DFT results

CrPCl (#156), on the lattice of CrAsCl | rev-vdW-DF2 | total magnetic moment per atom 0.67 μ_B/atom
Fe2CoPt3Ni2 (#65) | r²SCAN | total magnetic moment per atom 1.39 μ_B/atom